Formula, Symmetry, Theory, Bulk modulus B [GPa]
Ca2WO5, C2, GGA-PBEsol, 87
BeCdSn2As4, I-42m, MACE-MPA-0 (machine-learned potential), 58
Cd4ZnSTe4, R3m, PET-OMAD-S (machine-learned potential), 44
Ni4Fe4CoPd5, Pm, EAM (force field), 158
YNbN2O, Pmc2_1, GGA-PBEsol, 177
InGaAl2P2SbAs, Cm, PET-OMat-S+D3(BJ) (machine-learned potential), 64
Cu2HgSnSe3S, Cm, MACE-MPA-0 (machine-learned potential), 52
Ga2AlBAs4, Cm, GGA-PBEsol, 81
Sc2SiO5, I4_1/amd, MACE-MPA-0 (machine-learned potential), 156
Cu2CrS4, P-42m, rVV10, 32
ZrSiS4, P2/m, PET-OMat-S+D3(BJ) (machine-learned potential), 42
Sc3SiTe2, C2/m, PET-OMat-S (machine-learned potential), 65